r2SCAN meta-GGA predicts that ScTaO4 in Cmmm (remark: doubtful) has a mean electron effective mass of 0.88 m_e.
DFT (PBEsol) gives a nanosheet of Bi2S3 (biaxial strain ε∥ = -1%) a mean electron effective mass of 0.31 m_e.
LAK predicts that Sb2CO in P-6m2 (at 15 GPa) has a density of states within about 0.2 eV of the Fermi level of 0.308 states/eV per atom and a mean Fermi velocity of 6.362 10⁵ m/s.
DFT-LDA predicts that ScPbPCl2 in P-6m2, hexagonal has a volume of 32 Å³/atom.